[r2SCAN+rVV10 shifted to the HSE06 gap] GaCuGeTe4 (I-4): long-wavelength refractive index = 3.44, high-frequency dielectric constant = 11.8, refractive index at a wavelength of 589 nm = 3.85, long-wavelength birefringence = 0.045, birefringence at a wavelength of 589 nm = 0.261, threshold energy for direct absorption of 1 per micrometer = 1.32 eV
[r2SCAN] V2La5KO13 (C2/m): shear modulus μ = 38.8 GPa, Young modulus = 103 GPa, Poisson ratio = 0.33, density = 5.21 g cm⁻³, B = 98.5 GPa, Ranganathan–Ostoja-Starzewski anisotropy index = 0.34
[r2SCAN+rVV10] UGaI6 (C2/m): electric field gradient V_zz at Ga = 2.98 ×10²¹ V/m², EFG asymmetry (Ga) = 0.18, Ga NQCC (absolute value) = 12.3 MHz, Ga NQR frequency ν_NQR (highest line) = 6.19 MHz
[r2SCAN] La3CaS4 (Cmmm): volume-normalized absorption cross section of a small nanosphere in water (400–700 nm) = 28 μm²/μm³, volume-normalized absorption cross section of a small nanosphere in water (700–1350 nm) = 28 μm²/μm³
[r2SCAN] In6Pd6Ca (Immm): heat of formation = -0.59 eV atom⁻¹
[r2SCAN+rVV10] In3KCl6 (P2_1/c): Bader partial charge averaged over K sites = 0.86 e, Bader partial charge averaged over In sites = 1.12 e, Bader partial charge averaged over Cl sites = -0.70 e
[r2SCAN] Rh2La2Ge (C2/c): single-crystal elastic constant C11 = 122 GPa, single-crystal elastic constant C12 = 84.2 GPa, single-crystal elastic constant C13 = 67.5 GPa, single-crystal elastic constant C22 = 124 GPa, single-crystal elastic constant C23 = 87.5 GPa, single-crystal elastic constant C33 = 129 GPa
[r2SCAN+rVV10] ZrBa2S4 (Pnma): NN Zr–S separation = 2.37 Å, NN Ba–S separation = 3.07 Å
[r2SCAN] LaInIrO6 (P-31c): average electron effective mass = 2.40 m_0
[r2SCAN+U] GaIn2CeCl6 (P2_1/c): E_hull = 86 meV per atom, density = 3.44 g cm⁻³
[r2SCAN] Ga2AuPdCa (I-4m2): plasma energy ħω_p = 5.90 eV, Fermi-surface rms average of v_F = 8.05 ×10⁵ m/s, ρ·λ = 11.7 ×10⁻¹⁶ Ω m², ħω_p,min = 5.71 eV, ω_p,max = 5.99 eV, resistivity–mean free path product along the best axis = 11.0 ×10⁻¹⁶ Ω m²
[r2SCAN] PdAg3F7 (Cm): single-crystal elastic constant C11 = 71.4 GPa, single-crystal elastic constant C12 = 43.0 GPa, single-crystal elastic constant C13 = 45.3 GPa, single-crystal elastic constant C22 = 65.5 GPa, single-crystal elastic constant C23 = 44.6 GPa, single-crystal elastic constant C33 = 66.6 GPa
[r2SCAN] PaYN2Se (I4mm): in-plane (ab) hole effective mass = 0.59 m_0, hole effective mass along c = 1.2 m_0
[r2SCAN] LaPdBN (P4/nmm): 2p-projected electron count per B site in the occupied bands = 2.0, DOS-weighted average of E − E_F over occupied B 2p states = -4.81 eV, 2p-projected electron count per N site in the occupied bands = 3.9, DOS-weighted average of E − E_F over occupied N 2p states = -4.58 eV
[r2SCAN] PtMgLa (P2_1/m): heat of formation = -0.95 eV atom⁻¹
[r2SCAN] NaAgAl2S4 (I-42m): average electron effective mass = 0.30 m_0
[r2SCAN] Li2UTi2Se6 (C2/m): calculated width of the forbidden gap in the insulating spin sub-band = 1.57 eV
[r2SCAN] ZnLaGe (P6_3/mmc): K_0 = 77 GPa
[r2SCAN] wadsleyite-type Zn2SiO4: Bader partial charge averaged over Zn sites = 1.39 e, Bader partial charge averaged over Si sites = 3.30 e, Bader partial charge averaged over O sites = -1.52 e
[r2SCAN] La2MgZn2 (Cmmm) (remark: metallic, and in good metals electrons carry most of the heat): B/G = 2.43, longitudinal elastic wave velocity (v_l) = 3.31 km/s, shear wave velocity = 1.70 km/s, average sound velocity = 1.91 km/s, Θ_D = 191 K, lower limit of lattice thermal conductivity = 0.42 W m⁻¹ K⁻¹
[r2SCAN+rVV10] ZnAuBa2N (P2_1/m): absorptive part of the interband relative permittivity at 3 eV = 10, absorptive part of the interband relative permittivity at 5 eV = 4.7
[r2SCAN] RuZr5 (P4/mmm): N_4d(E_F) of Zr in states/(eV·Zr atom) = 0.87, N_4d(E_F) of Ru in states/(eV·Ru atom) = 0.41
[r2SCAN] Ca5Ga2Ge5 (C2/m): absorptive part of the interband relative permittivity at 3 eV = 13, absorptive part of the interband relative permittivity at 5 eV = 7.0
[r2SCAN] Ru6V5Ge (P2/m) (remark: metallic, and in good metals electrons carry most of the heat): B/G = 2.43, longitudinal elastic wave velocity (v_l) = 6.46 km/s, shear wave velocity = 3.33 km/s, average sound velocity = 3.73 km/s, Θ_D = 467 K, lower limit of lattice thermal conductivity = 1.3 W m⁻¹ K⁻¹